Calculations on HfZrSi2Se2 [P4mm] with r²SCAN yield a mean atomic volume of 18.6 Å^3/atom.

Calculations on CdLu5O18Sc5Si [Pc] with r²SCAN yield a theoretical electronic band gap of 3.41 eV.

Calculations on Tl2WO6 [P321] (element: O) with r²SCAN yield an energy to create one oxygen vacancy on a crystal facet of -0.70 eV.

With r²SCAN, we obtain for Al2GaRh(10-11) surface [P6_3/mmc] a surface energy per unit area of 1.18 J m⁻².

Calculations on HfNi5 [F-43m] with r²SCAN yield a maximum magnetic moment on an individual atom of 0.64 Bohr magnetons, a net magnetization of 0.24 T, an abs(P(E_F)) of 59 % and an E(lowest non-FM order) − E(FM) of 51 meV per magnetic atom.

With r²SCAN, we obtain for CuPt2Zn [P4/mmm] a net magnetization of 0.00 Bohr magnetons per atom.

Calculations on AcSi(010) surface [Cmcm] with r²SCAN yield an adsorption energy of intact H2 (r²SCAN) of -0.11 eV.

Calculations on CoTh(20-21) surface [P6_3/mmc] (ISPIN = 1) with r2SCAN+rVV10 yield a surface energy per unit area of 1.61 J m⁻².

Calculations on Li3Ca2PN4 [P21] with r²SCAN yield a ρ of 2.75 g/cc, a decomposition energy ΔE_d (compound minus competing phases) of -31 meV/atom and a cohesive energy of 4.20 eV per atom.

With r²SCAN, we obtain for NiCu4C4 [P-3m1] a compression modulus of 93 GPa.

With r²SCAN, we obtain for BaHf2S4 [P2_1/m] a formation energy per atom of -1.96 eV per atom.

With r²SCAN, we obtain for CuO2Pm [R-3m] (remark: 4f moments left out) a net magnetization of 0.00 Bohr magnetons per atom.

Calculations on CoI3Ir2Te3 [P4_2/mmc] with r²SCAN yield a mean atomic volume of 29.0 Å^3/atom.

With r²SCAN, we obtain for Au6C8Nb3V9 [P31m] a shear elastic modulus of 87 GPa and a modulus of elasticity of 229 GPa.

Calculations on CsCu7Sn8 [P-3m1] with r2SCAN+rVV10 yield a Wulff-averaged surface energy of 0.66 J m⁻², a percentage area of the main crystallographic form in the equilibrium habit of 41 %, a flatness of the equilibrium crystal habit of 1.68, a particle elongation (Gibbs–Wulff construction) of 1 and a formation energy E_f of 5 nm NPs of 0.101 eV per atom.

With HSE06, we obtain for Ca2CoMnO10Si2 [P-1] a formation energy per atom of -2.40 eV per atom.